## Sb transport along the Σ11 (113)/[1-10] symmetric tilt grain boundary in face-centred cubic Ir
DFT (PBEsol) results
remark: the same calculation in r2SCAN missed its lab check
energy of the segregated solute minus that at its most stable site in bulk Ir: -0.65 eV

## Th diffusion along the coincidence-site-lattice interface between Ir(111) and Al-terminated α-Al2O3(0001), 3:1 lattice match, 30° rotation, strains of -1.1% and -1.1% in Al2O3
DFT (r2SCAN) results
remark: this method missed its lab check; an idealized interface; the cell's two interfaces act on each other across the thin layer
energy of the segregated solute minus that at its most stable site in bulk Ir: -3.32 eV